crystal  system  functional  remark  thermochemical reaction threshold ΔE(0 K) [eV]
electron-impact dissociative attachment of CoHF gas forming CoF and H⁻  -  B2GP-PLYP-D3(BJ)//ωB97X-D3(BJ)  not checked against measurements; a ground state's spin is unsure  2.57
Ru(O)H⁻ formation by electron attachment to gas-phase Ru(O)H2 with loss of a neutral hydrogen atom  -  ωB97M-V//ωB97X-D3(BJ)  not checked against measurements; a ground state's spin is unsure  1.37
CoHF⁺ + F + 2e⁻ channel in electron ionization of gaseous CoHF2  -  CCSD(T)//ωB97X-D3(BJ)  not checked against measurements; spin-contaminated  14.19
neutral loss of SiCl3 on electron ionization of gaseous Co(SiCl3)(CO)3 (products: Co(CO)3⁺ + SiCl3 + 2 e⁻)  -  PBE0-D3(BJ)//ωB97X-D3(BJ)  not checked against measurements; the double hybrid and the other functionals disagree  9.34
gas-phase dissociative electron attachment e⁻ + 1-C4H8 → CH3CH2CHCH + H⁻  parent molecule: 1-butene  r²SCAN-D4//ωB97X-D3(BJ)  not checked against measurements  3.81
the gas-phase dissociative electron attachment e⁻ + CF3CH2OH → CF3CHOH⁻ (rearranged) + H  parent molecule: 2,2,2-trifluoroethanol  PBE0-D3(BJ)//ωB97X-D3(BJ)  not checked against measurements  1.60
the gas-phase dissociative electron attachment e⁻ + BH3(OH2) → BH2(OH2) + H⁻  -  PBE0-D3(BJ)//ωB97X-D3(BJ)  not checked against measurements  3.62
SeCl2⁻ formation by electron attachment to gas-phase SeOCl2 with loss of a neutral oxygen atom  -  r²SCAN-D4//ωB97X-D3(BJ)  not checked against measurements  1.38
electron-impact dissociative attachment of MoH6 gas forming MoH5 and H⁻  -  B2GP-PLYP-D3(BJ)//ωB97X-D3(BJ)  not checked against measurements  2.04
Hf(OH)3⁺ + Cl + 2e⁻ channel in electron ionization of gaseous HfCl(OH)3  -  r²SCAN-D4//ωB97X-D3(BJ)  not checked against measurements  11.82
gas-phase ion-pair formation e⁻ + ZrCp(OH)3 → Zr(OH)3⁺ + Cp⁻ + e⁻  -  B2GP-PLYP-D3(BJ)//ωB97X-D3(BJ)  not checked against measurements  8.58
gas-phase dissociative electron attachment e⁻ + Al(allyl)3 → Al(allyl)2⁻ + allyl  -  PBE0-D3(BJ)//ωB97X-D3(BJ)  not checked against measurements  1.35
gas-phase ion-pair dissociation e⁻ + MnF4 → MnF3⁺ + F⁻ + e⁻  -  B2GP-PLYP-D3(BJ)//ωB97X-D3(BJ)  not checked against measurements  10.66
appearance of O⁺ from gaseous TaO2Br under electron impact (co-products: TaOBr + 2 e⁻)  -  ωB97M-V//ωB97X-D3(BJ)  not checked against measurements; a ground state's spin is unsure  20.70
the gas-phase dissociative ionization e⁻ + Rh(SiH3)(CO) → Rh(CO)⁺ + SiH3 + 2 e⁻  -  CCSD(T)//ωB97X-D3(BJ)  not checked against measurements; a large triples correction  10.84
gas-phase dissociative ionization e⁻ + CoCp(CO)2 → Co(CO)2⁺ + Cp + 2 e⁻  -  PBE0-D3(BJ)//ωB97X-D3(BJ)  not checked against measurements  10.23